| crystal | system | functional | remark | stable charge q between the valence and conduction band edges of a-InGaZnO$_4$ [e] |
|---|---|---|---|---|
| an O vacancy near the interface of amorphous SiO2 on amorphous InGaZnO4 (model 2) | 1.8 Å into the amorphous SiO2 from interface 2, at a site bonded to 1 In + 1 Si | r²SCAN | one site in one model; shallow levels aren't counted | 2 |
| O vacancy in the vicinity of the a-InGaZnO$_4$/a-Al$_2$O$_3$ interface | 6.4 Å deep in the a-InGaZnO$_4$ layer measured from interface 1, bonded to 2 In and 2 Zn | HSE | one site in one model; shallow levels aren't counted; the defect moves or rebonds away from this site; a lower structure may be missing | 2 |